Computed values

rev-vdW-DF2 run on AlGa3N3P (Cm), (010)-oriented surface, d_slab = 6.7 Å finished: VBM depth below vacuum = 5.53 eV
PBE+D3 run on AlH3 (R-3c), (11-20) surface, 4.5 Å film finished: VBM depth below vacuum = 6.40 eV
optB88-vdW run on GaAl2As3 (P3m1), (11-20) surface, 6.0 Å film finished: VBM depth below vacuum = 5.34 eV
PBEsol run on SnHf2S6, two-dimensional (2D) nanosheet finished: VBM depth below vacuum = 6.49 eV
HSE06@PBE run on β-TaNO (P21/c), (001) surface, 7.6 Å film finished: VBM depth below vacuum = 7.63 eV
PBE run on anticotunnite Na2S, (010)-oriented surface, d_slab = 8.6 Å finished: VBM depth below vacuum = 3.98 eV
PBEsol run on Al2B2As3Sb (Cm), (010)-oriented surface, d_slab = 7.4 Å finished: VBM depth below vacuum = 4.87 eV
PBE0@PBE run on B1 PbTe, (110)-oriented surface, d_slab = 11.6 Å finished: VBM depth below vacuum = 5.18 eV [lab value: PbTe (Fm-3m): ionisation energy 4.9 eV (photoemission threshold)]
PBE run on CdBeSSe (R3m), (11-20)-oriented surface, d_slab = 5.8 Å finished: VBM depth below vacuum = 6.00 eV
LDA run on InSc2N3 (Immm), (001)-oriented surface, d_slab = 19.4 Å finished: VBM depth below vacuum = 3.74 eV
HSE06 run on GaSe, Pb substituting for Ga in a sheet, under +2% of biaxial strain in its plane, 1 in 18 finished: VBM depth below vacuum = 4.74 eV
r2SCAN run on CdRb2Cl4 (I4/mmm), (100)-oriented surface, d_slab = 10.4 Å finished: VBM depth below vacuum = 6.53 eV